Computed values

WMoGe2Si2 (P1) by SevenNet-l3i5 (machine-learned potential) => V/N 14.5 Å^3/atom